DFT results

Calculations on Lu3SbO7 in Cmcm with DFT (r2SCAN) yield a magnetization M of 0.0 Bohr magnetons per atom.
With DFT (r2SCAN), we obtain for CaMgAl3 in I-4m2 a magnetization M of 0.0 Bohr magnetons per atom.
Calculations on VNi6Ge in P4/mmm with DFT (r2SCAN) (remark: the magnetic order is undecided) yield a magnetization M of 0.0 Bohr magnetons per atom.
With DFT (r2SCAN), we obtain for Fe6CoGe in R-3m a magnetization M of 2.1 Bohr magnetons per atom.